1. SiO2 film on the Si(001) substrate in model 2, Si atom (bonded to 4 Si at 2.32 to 2.38 Å; 2.5 Å from the defect's centre; 1.4 Å into the Si from the interface) at an O vacancy with added H (charge -1; 1.1 Å into the Si from the interface) in a stack: PBEsol ΔSCF on HSE06 geometries (remark: atoms' shifts narrowly missed their lab check; one small model of the interface; the passivant doesn't stay bonded at the defect; the frozen core made Si's shifts 12% too large in test molecules) defect-induced shift in the Si 2p binding energy of the same atom -1.08 eV, initial-state component of the Si 2p CLS vs. the same atom in the defect-free cell -0.82 eV, screening part of the defect-induced Si 2p core-level shift (same atom, with vs. without the defect) -0.26 eV